## CaPbHfZrO6 (Cm, monoclinic)
r2SCAN results
remark: doubtful: the cell and its end members may not have kept one structure
excess enthalpy over a mechanical mixture of Imm2 CaPbHf2O6 and Imm2 CaPbZr2O6: 0.093 meV per atom